Calculated properties

## cubic Pb2MgWO6
G0W0 from r2SCAN (with r2SCAN's spin-orbit coupling added) results
computed G₀W₀+SOC gap difference Eg(direct) − Eg(fundamental): 0.00 eV

## orthorhombic K2PtS2 in Immm
G0W0 from r2SCAN (with r2SCAN's spin-orbit coupling added) results
computed G₀W₀+SOC gap difference Eg(direct) − Eg(fundamental): 0.56 eV